When CuP2 [P21/c] (+0.8% uniaxial strain along [010]) is calculated with LDA, the average electron effective mass is 0.63 mₑ.
We ran PBE on delafossite AgTaN2 [R-3m] (+2% biaxial strain in the (0001) plane) and found that its average electron effective mass is 0.38 mₑ.
We ran r2SCAN on Hf2O6RbSc [Amm2] (at 5 GPa) (remark: doubtful) and found that its average electron effective mass is 2.08 mₑ.
When ordered GeSe0.5Te0.5 [P3m1] (+0.75% uniaxial strain along [11-20]) is calculated with PBEsol (remark: doubtful: the gap is so narrow that the bands may be inverted), the average electron effective mass is 0.15 mₑ.
When O2Si [Fddd] (+1% biaxial strain in the (001) plane) is calculated with LDA, the average electron effective mass is 0.52 mₑ. In the lab, O2Si (amorphous) shows an electron mass of 0.5 m_e (film, tunnelling effective mass, thermally grown thin oxide, Fowler-Nordheim tunnelling).
We ran PBEsol+D3 on Ga2InLuO6 [R3] (+1.6% biaxial strain in the (0001) plane) and found that its average electron effective mass is 0.24 mₑ.
When HfSe8Sn2Zr [C2] (-1% biaxial strain in the (010) plane) is calculated with PBE, the average electron effective mass is 0.62 mₑ.
When O6Pb2TiZr [Pmm2] is calculated with PBEsol (remark: doubtful), the average electron effective mass is 1.01 mₑ.
When M'-YTaO4 [P2/c] (-2.25% biaxial strain in the (001) plane, other dimensions held) is calculated with PBEsol, the average electron effective mass is 1.70 mₑ.
When Ge5Si9 [R3m] is calculated with PBE, the average electron effective mass is 0.27 mₑ.
We ran PBEsol on ordered Ga0.5Al0.5Sb [P3m1] and found that its average electron effective mass is 0.04 mₑ.
We ran PBE on AlKLuO6Ta [P4mm] (remark: doubtful) and found that its average electron effective mass is 0.42 mₑ.